Formula	Symmetry	Theory	Magnetization M [μB per atom]
Sc2FeSi2 (scandium iron silicide)	C2/m	DFT (r2SCAN)	0.00
MgBe2N2	P-3m1	HSEsol	0.00
Y2Pt2BiSb (yttrium platinum bismuth antimonide)	P-4m2	DFT-PBE	0.00
FeGe2	I4/mcm	DFT-PBE	0.00